DFT results

At the GGA-PBE level, D022 Al₃Hf shows a lattice constant a of 3.948 Å, a lattice constant c of 8.903 Å, a density of 6.210 g/cm³ and a mean distance to the nearest neighbour of 2.791 Å. Experiment gives it a = 3.893, c = 8.925 Å (D022).

According to GGA-PBEsol, CrN₂Nb in P4/mmm, tetragonal (alternating spin-up and spin-down (110) planes) has a lattice constant a of 3.025 Å, a lattice constant c of 4.232 Å, a density of 7.415 g/cm³ and a mean distance to the nearest neighbour of 2.116 Å.

According to r²SCAN, CsCl-type AlCo has a lattice constant a of 2.821 Å, a density of 6.354 g/cm³, a mean distance to the nearest neighbour of 2.443 Å, a shortest distance from Al to its first shell of neighbours of 2.443 Å and a longest distance from Al to its first shell of neighbours of 2.443 Å. When AlCo (Pm-3m) is measured, a = 2.87 Å (β, cP2) and the density is 6.1 g/cm³.

According to PBE+D3(BJ), ordered InSe₀.₅S₀.₅ in P-6m2, hexagonal (under 1 GPa) has a lattice constant a of 3.938 Å, a lattice constant c of 16.04 Å, a density of 5.252 g/cm³, a mean distance to the nearest neighbour of 2.589 Å, a shortest distance from Se to its first shell of neighbours of 2.633 Å and a longest distance from Se to its first shell of neighbours of 2.633 Å.